| Crystal | Symmetry | Method | Result |
|---|---|---|---|
| Mg2SiO4 | Cmc2_1 | r2SCAN meta-GGA | net magnetization 0.00 Bohr magnetons per atom |
| Fe14AlGe | Pm-3m | r2SCAN meta-GGA | heat of formation -0.08 eV atom⁻¹ |
| Cd2ZnSe2S | Cmc2_1 | r2SCAN meta-GGA | heat of formation -0.81 eV atom⁻¹ |
| CuAl2S4 | Fd-3m | r2SCAN meta-GGA | compression modulus 94 GPa |